Q: What does DFT-LDA give for ZnAlBO4 (I-4) (at 8 GPa)?
A: The V/N is 9.4 Å^3/atom.

Q: What does r2SCAN+D3(BJ)-ATM give for AlNbZrC (P$\bar{3}$m1, #164)?
A: The calculated E$_{gap}$ is 0.00 eV.

Q: What does r²SCAN give for In$_3$Ga$_3$As$_2$Bi$_4$ (Pmm2, #25) (on the lattice of In3Ga3As2Sb4)?
A: The average nearest-neighbor distance ⟨d$_{NN}$⟩ is 2.653 angstrom and the average nearest-neighbor distance at the 4-coordinate Bi site is 2.747 angstrom.

Task: estimate the GGA-PBEsol result for CdMgSi$_2$As$_4$ (I$\bar{4}$, #82) (-2.4% uniaxial strain along [110]).
Answer: V/N 23.3 Å^3/atom

Q: What does PBE0-1/3 give for Mg2CdZnO4 (I-42m)?
A: The calculated lowest direct bandgap is 4.449 eV.

Task: estimate the EAM (force field) result for Au$_2$Pd$_3$Zr (Cmmm, #65) (-1% biaxial strain in the (001) plane).
Answer: min. optical phonon freq. at Γ (imag. as negative) 75.30 cm-1

Task: estimate the r²SCAN result for AgCu$_2$Gd$_3$O$_6$ (C2/m, #12).
Answer: ΔH$_f$ -2.44 eV per atom

Task: estimate the HSEsol result for W2IrRh (P4/mmm).
Answer: incompressibility 371 GPa